Computed values

crystal, system, functional, remark, ⁶⁷Zn NQCC (C_Q) [MHz]
amorphous InGaZnO4 of low density (5.53 g/cm³), "Zn atom (bonded to 4 O; 3.36 Å from the defect) at an O vacancy holding one H (charge -1; as H on metal; the missing O was bonded to 1 Ga and 2 Zn; nearest metals Ga at 1.6 Å, Zn at 2.4 Å, Zn at 2.8 Å, Zn at 3.3 Å and Ga at 3.3 Å)", LAK on r2SCAN geometries, "such values missed their lab check; a learned potential made the glass; metals trap two of the electrons, and in HSE06 such forms are almost never as stable as charge +1", -27.7